First-principles data

According to DFT (PBEsol), diffusion of tin atoms along the Σ9 coincidence-site-lattice symmetric tilt boundary (221)[1-10] in fcc rhodium (remark: the same calculation in r2SCAN missed its lab check) has a relative energy of substitutional Sn, referenced to the most stable Sn state there of 0.00 eV, a relative energy of the substitutional Sn–vacancy pair on Rh sites, referenced to the most stable Sn state there of 0.49 eV and an energy of the Sn interstitial/interstitialcy relative to the lowest-energy Sn configuration there of 2.04 eV.